With optB86b-vdW, we obtain for orthorhombic HgMn₃S₃Te in Pmm2 (remark: not the ground state) a calculated band gap E_g of 0.00 eV.
With DFT (r2SCAN), we obtain for monoclinic CaOF in C2/m (remark: doubtful) a reciprocal of the direction-averaged inverse hole effective mass of 7.779 m_0.
Calculations on monoclinic NaRbTeBr₄Cl₂ in C2 with HSE12 yield an electron effective mass of 1.47 m_0.
Calculations on tetragonal InCd₂AgS₄ in I4̄2m (under 3 GPa) with DFT-LDA yield a calculated minimum direct energy gap of 0.577 eV.